Simulation summary

Al₃RhRu₂ (P3̄m1, trigonal) by mBEEF (remark: doubtful: it includes the strain energy of another functional's geometry) => formation energy from the elements -1.02 eV atom⁻¹